Simulation summary

We ran BEEF-vdW on a sheet of Hf1 S4 Se2 Sn2 (space group No. 12) (1L nanosheet) and found that its energy of cleavage is 0.20 J m⁻².

When a (100) film of intermetallic SrMgAg5 (thickness ~7 Å, Li replacing the outermost Ag atoms) is calculated with GGA-PBEsol, the average nearest-neighbor distance ⟨dNN⟩ is 2.764 Å, the thickness between the outermost atoms is 6.663 Å and the shortest interatomic distance between a substituted site and the remainder of the film is 2.672 Å.